Computed values

Q: What does r²SCAN give for a hexagonal Ga3PdCa3Ge2(10-10) slab (No. 189) (6.0 Å film)?
A: The theoretical E_gap is 0.00 eV.

Task: estimate the r²SCAN result for orthorhombic AlGaTa4C2 (No. 38).
Answer: lattice parameter a 13.77 angstrom, unit-cell parameter b 3.091 angstrom, cell parameter along the c axis 5.359 angstrom, ρ 12.30 g/cc, mean NN distance 2.340 angstrom and average bond length from Al to its 12 closest atoms 2.972 angstrom

Task: estimate the PBEsol result for YSc2CBi (P2/m).
Answer: DOS within ~0.4 eV of EF 0.739 states/eV per atom

Task: estimate the PBEsol result for a rhombohedral VLiSe2(11-20) slab (No. 160) (6.7 Å film).
Answer: ionization potential (IP) 5.12 eV

Q: What does PBEsol give for tetragonal CoSc2Mg2 (No. 139)?
A: The ΔEf is -0.19 eV atom⁻¹.

Q: What does MS0 give for a substitutional platinum impurity at the gold site (PtAu) in orthorhombic AlAuY (No. 62) (1 in 8)?
A: The DOS within ~0.4 eV of EF is 0.510 states/eV per atom.

Task: estimate the HSE06 result for InAl4AsSbP3 (Cm).
Answer: mean atomic volume 23.5 Å³/atom

Task: estimate the PBEsol result for a monoclinic Pt2MgSi2(010) slab (No. 12) (10.3 Å film).
Answer: surface energy per unit area 2.15 J/m2

Q: What does PBEsol give for trigonal CuCoRhIr (No. 156)?
A: The polycrystalline longitudinal elastic wave velocity vl is 5.408 km s⁻¹, the polycrystalline transverse sound velocity is 2.837 km s⁻¹ and the Debye temperature from elastic constants is 405.4 K.

Q: What does LDA give for the (110) surface of Ag7Cu3 (P4mm) (4.0 Å film)?
A: The DOS within ~0.2 eV of EF is 0.317 states/eV per atom.

Task: estimate the mBEEF result for a neutral rhodium vacancy defect (VRh) in tetragonal Rh2FeS4 (No. 141) (28-atom cell, from the pure elements) (remark: doubtful: it includes the strain energy of another functional's geometry).
Answer: energy of formation 1.46 eV

Task: estimate the r2SCAN+D3(BJ)-ATM result for a neutral selenium vacancy defect (VSe) (site 4 of 7) in trigonal Pt4SSe7 (No. 156) (36-atom cell).
Answer: DOS within ~0.4 eV of EF 0.197 states/eV per atom